- ordered Hf$_{0.5}$Zr$_{0.5}$O$_2$ [Pc], defect pair of fluorine incorporated on the oxygen sublattice and silicon incorporated on the hafnium sublattice (F$_{O}$–Si$_{Hf}$), polar orthorhombic phase, Hf and Zr in alternate (001) planes, charge 0, spin 1/2, on the O site with 2 Hf and 1 Zr at a mean 2.11 Å, about C1 symmetry, nucleus: Hf with 7 O at 2.03 to 2.26 Å, 3.39 Å from the atom with the most spin: r2SCAN on HSE06 geometries (remark: this charge is never the stable one; the isotropic part lacks core polarization) isotropic hyperfine coupling constant of ¹⁷⁷Hf 15.6 MHz, ¹⁷⁷Hf dipolar HFC A$_{dip}$ (A∥ = A$_{iso}$ + 2A_dip) 0.95 MHz
- V2AlC [P63/mmc], Cd migration by the vacancy mechanism, on Al's site, paired with a vacancy of Al: r²SCAN magnetic moment of the cadmium atom in the minimum-energy configuration 0 Bohr magnetons, relaxation volume in the lowest-energy state 4.5 Å^3, shortest Cd-V distance in the lowest-energy state 2.73 Å, shortest Cd-Al distance in the lowest-energy state 2.82 Å
- amorphous ternary oxide containing indium and zinc in a mole ratio of 5 to 1, O atom (bonded to 3 In and 1 Zn; 3.41 Å from the defect) at an O vacancy with one H 2.1 Å away (charge -1; as H on metal; the missing O was bonded to 3 In; the metals nearest to the vacant site are In at 1.7 Å, In at 1.8 Å, In at 2.2 Å, In at 3.6 Å and In at 3.9 Å): r²SCAN (remark: not checked against measurements; a learned potential made the glass; the structure isn't a minimum in HSE06; metals trap two of the electrons, and in HSE06 such forms are almost never as stable as charge +1; without the cell's charged background, about 0.2 eV higher per unit of positive charge; with the core hole its sign may differ) initial-state contribution to the O 1s binding energy shift from the average over O atoms in the defect-free film -0.26 eV, initial-state O 1s core-level shift (CLS) from the same atom's binding energy in the pristine structure -0.30 eV
- surface-hydroxylated m-ZrO$_2$($\bar{1}$11) (4.5 OH_br/nm²), C atom (bonded to 2 H and 2 C; one of 4 alike) of intact adsorbed HexSH, coverage 0.75 per nm²: r2SCAN ΔSCF on r2SCAN+rVV10 geometries (remark: its lab check passed, but had no case like this; at best metastable, as a reacted form is lower) binding energy E$_b$ of the carbon 1s level with respect to the vacuum level of the surface without adsorbates (calibrated to one measured line) 289.80 eV